First-principles data

intermetallic ScPtSn [P6₃mc, #186], (11-20) surface plane, 9.0 Å thick layer
functional: DFT-HSE06
workfunction: 4.39 eV

Y₅Te (yttrium telluride) [P4/mmm, #123], (110) surface plane, 8.0 Å thick layer
functional: DFT (LDA)
workfunction: 2.61 eV

Ag3Sn, (100) film, about 9 Å thick ({11-20} on the underlying hexagonal axes), with Pd for the outermost Ag
functional: N12
workfunction: 4.19 eV

intermetallic Zr₅Fe₄Co [P4/mmm, #123], (110) surface plane, 8.8 Å thick layer
functional: DFT-PBEsol
workfunction: 4.12 eV

intermetallic Y₃Au₂Zn₃ [Cmcm, #63], (110) surface plane, 8.1 Å thick layer
functional: DFT-r2SCAN
workfunction: 3.47 eV

intermetallic TaCu₅, (101) thin film, thickness ≈ 10 Å, indexed as {301} in the underlying tetragonal cell
functional: DFT-PBEsol
workfunction: 4.59 eV

Ca5LaN4 [C2/m], (100) surface, 15.2 Å film
functional: DFT-PBEsol
workfunction: 3.07 eV

LaNiRuGe2 [I-4m2], (100) surface, 10.2 Å film
functional: SOGGA
workfunction: 3.65 eV

NpNi₂Ge₂ (neptunium nickel germanide) [I4/mmm, #139], (100) surface plane, 4.0 Å thick layer
functional: SOGGA
remark: not the ground state
workfunction: 4.23 eV

Ni2AuIn4, (10-11) film, about 7 Å thick (on the ordered crystal's own axes)
functional: DFT-r2SCAN
workfunction: 4.10 eV

MnGaGe (manganese gallium germanide) [I4/mmm, #139], (001) surface plane, 5.7 Å thick layer
functional: DFT-HSE06
remark: doubtful
workfunction: 4.86 eV

intermetallic U₂Pt₂In [P4₂/mnm, #136], (100) surface plane, 11.1 Å thick layer
functional: DFT-PBEsol
remark: doubtful: the cells may differ in a second way, such as a distortion that only some of them made, so their differences needn't come from the stated change
workfunction: 3.33 eV